Simulation summary

Calculations on a (100) slab of tetragonal Fe4Mo (space group I4/m, #87) (9.6 Å film) with MACE-MPA-0 (machine-learned potential) yield a surface energy of 2.79 J/m². With GGA-PBEsol, we obtain for a (100) slab of tetragonal GaLaRh (space group P4/nmm, #129) (8.6 Å film) a surface energy of 1.11 J/m². Calculations on a (001) slab of orthorhombic Au8Hf2Zn (space group Immm, #71) (12.7 Å film) with SevenNet-0 (machine-learned potential) yield a surface energy of 1.09 J/m². With MACE-MPA-0 (machine-learned potential), we obtain for a (110) slab of tetragonal CrRh4Ti5 (space group P4/mmm, #123) (8.4 Å film) a surface energy of 1.89 J/m². With GGA-PBEsol, we obtain for a (110) slab of orthorhombic AsCCr3 (space group Cmcm, #63) (5.6 Å film) (remark: not the ground state) a surface energy of 2.17 J/m². With PET-OMat-S (machine-learned potential), we obtain for a (001) slab of orthorhombic CoFeNi (space group Pnma, #62) (11.2 Å film) a surface energy of 2.40 J/m². Calculations on a (100) slab of tetragonal Ag2AsSbSr (space group P4/nmm, #129) (6.9 Å film) with MS1 (remark: doubtful: it includes the strain energy of another functional's geometry) yield a surface energy of 0.62 J/m². Calculations on a (001) slab of monoclinic Al3Ga2Zr (space group C2/c, #15) (7.8 Å film) with GGA-PBEsol yield a surface energy of 0.93 J/m². Calculations on a (100) slab of tetragonal EuGeLi2S4 (space group I-42m, #121) (9.7 Å film) with PET-OMat-S (machine-learned potential) yield a surface energy of 0.36 J/m². Calculations on the (10-10) surface of MgSc2SnO6 (space group P-3m1) (8.7 Å film) with r²SCAN+D3(BJ)-ATM yield a surface energy of 1.01 J/m². With HSE, we obtain for a (110) slab of tetragonal Hf2RuZn (space group P4/mmm, #123) (9.1 Å film) (remark: doubtful: it includes the strain energy of another functional's geometry) a surface energy of 1.97 J/m². Calculations on the (110) surface of YScIrNi (space group F-43m) (9.2 Å film) with HISS (remark: doubtful: it includes the strain energy of another functional's geometry) yield a surface energy of 1.34 J/m². With GGA-PBEsol, we obtain for the (110) surface of HfZr2CN2 (space group I4/mmm) (4.6 Å film) a surface energy of 1.84 J/m². With PET-OMat-S (machine-learned potential), we obtain for a (11-20) slab of rhombohedral As4BGa4Sb (space group R3m, #160) (3.9 Å film) a surface energy of 0.29 J/m². With PET-OMat-S+D3(BJ) (machine-learned potential), we obtain for a (11-20) slab of rhombohedral BiBr6CsLi2 (space group R-3, #148) (10.4 Å film) a surface energy of 0.23 J/m². Calculations on a (0001) slab of Ni3Sn-type AlLa3 (space group P63/mmc, #194) (8.1 Å film) with r²SCAN yield a surface energy of 0.87 J/m². With MACE-MPA-0 (machine-learned potential), we obtain for a (0001) slab of rhombohedral F6MgMn2 (space group R-3, #148) (5.1 Å film) a surface energy of 0.10 J/m². Calculations on the (11-20) surface of MgLaPd4In2 (space group R-3m) (11.3 Å film) with r²SCAN yield a surface energy of 1.09 J/m². Calculations on a (100) slab of tetragonal AgCd2GaO4 (space group I-42m, #121) (12.8 Å film) with r²SCAN yield a surface energy of 1.23 J/m². Calculations on a (110) slab of tetragonal AgHfZr (space group I4mm, #107) (11.3 Å film) with GGA-PBEsol yield a surface energy of 1.97 J/m². Calculations on a (11-20) slab of hexagonal CuErGe (space group P63mc, #186) (4.2 Å film) with GGA-PBEsol yield a surface energy of 1.49 J/m². Calculations on the (110) surface of HfTi3Ga2 (space group Pmc21) (9.5 Å film) with HSE03 (remark: doubtful: it includes the strain energy of another functional's geometry) yield a surface energy of 2.08 J/m². Calculations on a (11-20) slab of trigonal MoN4Nb2Zr (space group P3m1, #156) (7.5 Å film) with GGA-PBEsol yield a surface energy of 2.37 J/m². Calculations on a (11-20) slab of rhombohedral CHfSZr (space group R3m, #160) (5.0 Å film) with HSE (remark: doubtful: it includes the strain energy of another functional's geometry) yield a surface energy of 2.42 J/m². Calculations on a (110) slab of tetragonal AuMg2Sn (space group P4/mmm, #123) (6.9 Å film) with PET-OMat-S (machine-learned potential) yield a surface energy of 0.61 J/m². With r²SCAN, we obtain for the (100) surface of YRh2Ga2 (space group P4/nmm) (6.3 Å film) a surface energy of 1.52 J/m². Calculations on a (10-10) slab of hexagonal Ni2PtZn3Zr3 (space group P-62m, #189) (12.0 Å film) with r²SCAN+rVV10 yield a surface energy of 2.44 J/m². Calculations on a (010) slab of orthorhombic Rh5Sn (space group Cmmm, #65) (11.6 Å film) with r²SCAN+SOC (remark: doubtful: it includes the strain energy of another functional's geometry) yield a surface energy of 2.61 J/m². With r²SCAN, we obtain for a (101) slab of monoclinic Ba5In4Mg4 (space group C2/m, #12) (9.4 Å film) (remark: doubtful: the cells may differ in a second way, such as a distortion that only some of them made, so their differences needn't come from the stated change) a surface energy of 0.47 J/m². Calculations on a (110) slab of monoclinic CaO8V3 (space group C2/m, #12) (4.7 Å film) with vdW-DF2 (remark: doubtful: it includes the strain energy of another functional's geometry) yield a surface energy of 0.59 J/m². With r²SCAN+SOC, we obtain for a (10-10) slab of hexagonal CuMg3Y2 (space group P63/mmc, #194) (5.1 Å film) (remark: doubtful: it includes the strain energy of another functional's geometry) a surface energy of 0.98 J/m². With r²SCAN, we obtain for a (110) slab of tetragonal C3Hf2Zr (space group I4/mmm, #139) (6.9 Å film) a surface energy of 1.84 J/m².